Calculated properties

At the HSE06 level, AgAuBr6Cs8 (space group Immm) shows a mean separation ⟨d⟩ between silver and its 6 closest neighbors of 3.775 Å.